Simulation summary

Calculations on interstitial F next to interstitial H in monoclinic HfO2 (P21/c) (net spin 1 μB at charge +1 and 0 μB at charge 0) with DFT (r2SCAN) (remark: such barriers missed their lab check, and real ones can be far lower) yield a classical electron trapping barrier from configuration-coordinate potential energy curves, defect charge +1 before capture of 1.10 eV.
Calculations on a B–H defect pair (B_Si–H_i) in beta-silicon nitride (spin-polarized, total moment 0 μB at charge state 0 and 1 μB at charge state -1, not the lowest-energy structure but a metastable one at charge state -1) with DD-r²SCAN (remark: it has rearranged away from the named sites; one charge is never the lowest (negative U); one vibration describes it poorly; such barriers missed their lab check, and real ones can be far lower) yield a classical electron trapping barrier from configuration-coordinate potential energy curves, defect charge 0 before capture of 0.00 eV and a Marcus barrier height for electron trapping at the defect with charge 0 of 0.01 eV.
With HISS, we obtain for an interstitial Mo atom in 4H-silicon carbide (net magnetization 1 μB (q = +1), 0 μB (q = 0)) (remark: such barriers missed their lab check, and real ones can be far lower) a classical electron trapping barrier from configuration-coordinate potential energy curves, defect charge +1 before capture of 0.96 eV, a Marcus barrier height for electron trapping at the defect with charge +1 of 0.53 eV and an activation barrier for capture of a hole at charge 0, Marcus model of 2.37 eV.
With DD-r²SCAN, we obtain for a W atom occupying a Zr lattice site in monoclinic zirconia (P21/c) (net magnetization 0 μB (q = +2), 1 μB (q = +1)) (remark: such barriers missed their lab check, and real ones can be far lower) a classical electron trapping barrier from configuration-coordinate potential energy curves, defect charge +2 before capture of 0.91 eV and a Marcus barrier height for electron trapping at the defect with charge +2 of 0.90 eV.
Calculations on an interstitial Rh atom in gallium nitride (GaN) (net magnetization 1 μB (q = +2), 2 μB (q = +1)) with DFT (r2SCAN) (remark: such barriers missed their lab check, and real ones can be far lower) yield a classical electron trapping barrier from configuration-coordinate potential energy curves, defect charge +2 before capture of 0.15 eV, a Marcus barrier height for electron trapping at the defect with charge +2 of 0.14 eV and an activation barrier for capture of a hole at charge +1, Marcus model of 0.02 eV.